Simulation summary

At the BLYP level, a neutral N vacancy in triclinic zirconium zinc nitride Zr<sub>8</sub>ZnN<sub>4</sub> [P-1, no. 2] (supercell of 26 atoms) shows a density of states within about 0.4 eV of the Fermi level of 0.712 states/eV per atom.
According to r2SCAN meta-GGA, monoclinic Fe-Co-Pd compound FeCo<sub>6</sub>Pd<sub>2</sub> [C2/m, no. 12] has a density of states within about 0.4 eV of the Fermi level of 0.780 states/eV per atom, a spin polarisation near the Fermi level of -66.76 % and a largest spin moment on one atom of 3.070 μB.